Nb3Si2 (space group P4/mbm), Bi substituting for Si, 1 in 12
functional: GGA-PBEsol
density of states within about 0.4 eV of the Fermi level: 0.609 states/eV per atom

triclinic ZrWTa2C4 (space group P-1, triclinic)
functional: GGA-PBEsol
remark: doubtful: it relaxed to a cell whose proportions differ from the given one's by over 8%
density of states within about 0.4 eV of the Fermi level: 0.354 states/eV per atom

tetragonal SrLaTi2O6 (space group I-42m, tetragonal)
functional: HSEsol
density of states within about 0.4 eV of the Fermi level: 0.239 states/eV per atom

hexagonal La2RuIr3 (space group P63/mmc, hexagonal), indium dopant on an iridium site, 16.7% In
functional: GGA-PBEsol
density of states within about 0.4 eV of the Fermi level: 0.795 states/eV per atom

inverse perovskite Sc3InN, palladium dopant on an indium site, 14.3% Pd
functional: r2SCAN+rVV10
density of states within about 0.4 eV of the Fermi level: 0.415 states/eV per atom

triclinic LaFeAl11 (space group P-1, triclinic), neutral aluminum vacancy (next to 8 Al and 1 Fe), 26-atom cell
functional: WC
density of states within about 0.4 eV of the Fermi level: 0.467 states/eV per atom

tetragonal HfRh4Zn2Al (space group P4/mmm, tetragonal), indium dopant on an aluminum site, 1 in 4
functional: GGA-PBEsol
density of states within about 0.4 eV of the Fermi level: 0.248 states/eV per atom

hexagonal SrPd3Ag2 (space group P6/mmm, hexagonal)
functional: GGA-PBEsol
density of states within about 0.4 eV of the Fermi level: 0.399 states/eV per atom

tetragonal Nb3B2 (space group P4/mbm, tetragonal), lead dopant on a niobium site (12-fold site), 16.7% Pb
functional: GAM
density of states within about 0.4 eV of the Fermi level: 0.473 states/eV per atom

monoclinic NbTi3O8 (space group Cm, monoclinic)
functional: r²SCAN
density of states within about 0.4 eV of the Fermi level: 0.525 states/eV per atom

tetragonal Pt8Si (space group I4/mmm, tetragonal)
functional: r²SCAN
density of states within about 0.4 eV of the Fermi level: 0.852 states/eV per atom

triclinic GeSiC (space group P1, triclinic), lead dopant on a germanium site (site 3 of 4), 1 in 8
functional: GGA-PBEsol
density of states within about 0.4 eV of the Fermi level: 0.186 states/eV per atom